Calculated properties

r²SCAN gives La2Cu(SeO3)4 in P21/c a F_vib(50 K) of 64 meV/atom, a F_vib(100 K) of 61 meV/atom, a F_vib(200 K) of 48 meV/atom, a F_vib(298 K) of 28 meV/atom, a F_vib(600 K) of -72 meV/atom and a F_vib(1000 K) of -258 meV/atom.

r²SCAN+rVV10 gives AsSBr in #14 a F_vib(50 K) of 30 meV/atom, a F_vib(100 K) of 24 meV/atom, a F_vib(200 K) of 1 meV/atom, a F_vib(298 K) of -33 meV/atom, a F_vib(600 K) of -179 meV/atom and a F_vib(1000 K) of -431 meV/atom.

r²SCAN gives LiBaAgGeS4 in #82 a F_vib(50 K) of 36 meV/atom, a F_vib(100 K) of 31 meV/atom, a F_vib(200 K) of 12 meV/atom, a F_vib(298 K) of -18 meV/atom, a F_vib(600 K) of -150 meV/atom and a F_vib(1000 K) of -385 meV/atom.

r²SCAN predicts that PtIn2 in #225 has a F_vib(50 K) of 19 meV/atom, a F_vib(100 K) of 13 meV/atom, a F_vib(200 K) of -14 meV/atom, a F_vib(298 K) of -54 meV/atom, a F_vib(600 K) of -218 meV/atom and a F_vib(1000 K) of -495 meV/atom.